DFT results

Task: estimate the GGA-PBEsol result for Ga-doped Σ9 (221)[1-10] symmetric tilt grain boundary of fcc Ag (1 solute atom per 0.76 nm²) (remark: the same calculation in r2SCAN missed its lab check).
Answer: min E<sub>seg</sub> vs. substitutional solute in bulk Ag (E<sub>seg</sub> < 0: segregation favored) -0.25 eV